First-principles data

| compound | space group | system | theory | remark | result |
|---|---|---|---|---|---|
| clean Al(111) surface | - | band of the symmetric Al-Mo stretch of Mo bonded to four Al, two Cl and O (mixed with the motion of the slab's own bonds; Mo-Cl stretch of Cl bonded to Mo; one mode per cell) at the reacting site after the step MoO2Cl2 → MoOCl2* + O*, simulation cell of 1.1 nm² | r2SCAN+rVV10 | not checked against measurements; the product may have lower forms; less sure, as it couples to atoms that were held | absolute IR intensity A per cell (E-field perpendicular to the surface) 1.6 km/mol |
| polar Pca2₁ phase of HfO2 with 6.25 cat.% Ca and compensating vacancies on 3.12% of O sites | - | (111)-oriented film at 0% biaxial strain, single Hf30Ca2O62 special quasirandom structure, lowest unconstrained polarization-switching path found for 32 formula units | HSE06 on r2SCAN+rVV10 geometries | - | calculated E_g (at the transition state) 5.2 eV |
| CaF2 | Fm-3m, cubic | pair made of a La dopant on a Ca site and a F self-interstitial (La_Ca–F_i), charge 0, atom: Ca with 9 F at 2.34 to 2.67 Å, 2.7 Å from the defect | r2SCAN ΔSCF | such values missed their lab check, which had only other elements | Ca 2p BE shift vs. pristine crystal 0.15 eV; initial-state contribution to the Ca 2p core-level shift relative to the perfect crystal 0.19 eV; final-state relaxation contribution to the Ca 2p BE shift from the perfect-lattice value -0.04 eV |
| clean Mo(110) surface | - | band of the bend of CH bonded to two C and Ru (mixed with the C-C stretch of CH bonded to two C and Ru; the 3rd highest in wavenumber of 6 such; 2 modes per cell) at the reacting site after the step RuCp2 → Ru(C5H5)* + C5H5*, simulation cell of 1.1 nm² | PBEsol | not checked against measurements; the product may have lower forms | absolute IR intensity A per cell (E-field perpendicular to the surface) 0.2 km/mol |
| amorphous In-Ga-Zn oxide (In:Ga:Zn = 10:1:1) | - | O atom (bonded to 3 In; 2.68 Å from the defect) at an O vacancy holding one H (charge -1; as H on metal; the missing O was bonded to 3 In and 1 Zn; nearest metals In at 2.1 Å, In at 2.1 Å, Zn at 2.2 Å, In at 2.6 Å and Zn at 3.7 Å) | r²SCAN | not checked against measurements; a learned potential made the glass; it may ionize in a larger cell; metals trap two of the electrons, and in HSE06 such forms are almost never as stable as charge +1; without the cell's charged background, about 0.2 eV higher per unit of positive charge; with the core hole its sign may differ | ΔE_B(O 1s, initial state) with respect to the pristine-film O average -0.23 eV; defect-induced initial-state shift in the O 1s binding energy of the same atom 0.04 eV |
| a Si vacancy near the interface of SiO2 on Si(111) | - | 0.7 Å into the Si from interface 2, at a site bonded to 1 O + 3 Si | HISS | one site in one model; one charge is only metastable; a nearby site is lower; a lower state of another sort isn't counted; the defect moves or rebonds away from this site; the same calculation in HSE06 missed its lab check | Fermi energy relative to the Si VBM at which charge states +2 and +1 are equally stable -0.57 eV |
| adsorbate-free AlN(10-10) | - | band of the C-H stretch of CH3 bonded to N (the 4th highest in wavenumber of 6 such; 2 modes per cell) at the reacting site after the step Hf(NMe2)4 → Hf(NMe2)3* + NMe2*, simulation cell of 0.9 nm² | PBEsol | not checked against measurements; the product may have lower forms | absolute IR intensity A per cell (E-field perpendicular to the surface) 23 km/mol |
| the gas-phase dissociative ionization e⁻ + Cu(MeCp)2 → Cu(MeCp)⁺ + MeCp + 2 e⁻ | - | - | B2GP-PLYP-D3(BJ)//ωB97X-D3(BJ) | not checked against measurements | 0 K thermochemical limit for the reaction 8.99 eV |
| 4H-SiC | P6_3mc, hexagonal | Zn dopant on a Si site (Zn_Si), 4H, hex. Si site, net charge -1, 1 unpaired spin, 1E+20 defects/cc, excl. free-carrier scattering, orientation avg. | r2SCAN + T-matrix and Boltzmann transport | this method missed its lab check on dopants that give free carriers; the defect's scattering is probably a little low; leaves out scattering by the defect's spin or reorientation; rough, as its electronic state depends on the k-points | κ_L (300 K, boundary MFP 20 nm) 24.1 W m⁻¹ K⁻¹; κ_L (300 K, boundary MFP 100 nm) 49.1 W m⁻¹ K⁻¹; κ_L (300 K, boundary MFP 1000 nm) 84.4 W m⁻¹ K⁻¹ |
| interstitially incorporated Ru in amorphous SrTiO3 | - | net charge +2, mean of the cells | r²SCAN | not checked against measurements; a learned potential made the glass; a lower path may be missing | energy barrier to migrate 10 Å from the most stable site 3.02 eV |
| a-In–Ga–Zn–O with cation ratio In:Ga:Zn = 4:1:1 | - | O atom (bonded to 4 In; 3.20 Å from the defect) at interstitial H (charge +1; as a hydroxyl; nearest metals In at 2.5 Å, In at 2.5 Å, In at 2.8 Å, In at 3.0 Å and In at 3.3 Å) | r²SCAN | such values missed their lab check; a learned potential made the glass | electric quadrupole coupling constant C_Q of the O-17 nucleus -2.38 MHz; electric field gradient asymmetry parameter 0.74 |
| Zn_1 on W(110) | - | - | PBEsol | the same calculation in r2SCAN+rVV10 missed its lab check on metal adatoms | E_b of the adatom relative to the free atom (negative = bound) -1.868 eV |